Calculated properties

formula	case	method	remark	log10 of the net rate per site in s⁻¹ at 150 °C, ignoring competing reactions	log10 of the net rate per site in s⁻¹ at 250 °C, ignoring competing reactions	log10 of the net rate per site in s⁻¹ at 350 °C, ignoring competing reactions	log10 of the net rate per site in s⁻¹ at 450 °C, ignoring competing reactions
aminated monoclinic HfO₂(001) surface with 3.8 NH₂ and 3.8 OH groups per nm² (all in bridging sites)	reaction O-H* + Ru(tmm)(CO)3 → O-Ru(CO)3(tmm·H)* (Ru(tmm)(CO)3 = tricarbonyl(trimethylenemethane)ruthenium), 1.06 nm² surface unit cell, gas-phase pressure of 10 Pa	transition-state theory on HSE06-D3(BJ)//r2SCAN+rVV10	r2SCAN+rVV10 missed its lab check on sticking probabilities; a lower path may exist; a lower, reacted state exists; crowded by its periodic images; the slab has a lower form; with estimated vibrations	-22.1	-17.9	-14.9	-12.8